DFT results

Within DFT (PBEsol), YSi2TaO8 (space group I-4m2) is found to have a theoretical smallest direct gap of 3.658 eV.
Within optB88-vdW, MgCdZn2Te4 (space group R3m) is found to have a theoretical smallest direct gap of 0.802 eV.
Li4SrSb2 (space group R-3m) was studied in DFT (r2SCAN), where its theoretical smallest direct gap equals 1.924 eV.
silver antimony ditelluride (space group Pnma) was studied in DD-r2SCANH, where its theoretical smallest direct gap equals 1.181 eV.